{"formula": "trigonal Ba2PbTi3O9", "sg": "P-3m1, no. 164", "xc": "DFT (r2SCAN)", "volume per atom [Å3/atom]": 12.6}
{"formula": "Fe2PCl", "sg": "P4mm", "case": "+2% uniaxial strain along [110], other dimensions held", "xc": "rev-vdW-DF2", "density of states within about 0.2 eV of the Fermi energy [states/eV per atom]": 0.712, "Fermi velocity averaged over the Fermi surface [10⁵ m/s]": 2.233, "spin polarization ratio near the Fermi energy [%]": -24.22, "highest spin moment of any atom [μ_B]": 2.100, "E_strained − E_unstrained [meV atom⁻¹]": 3.146, "uniaxial tensile stress (negative in compression) [GPa]": 3.129}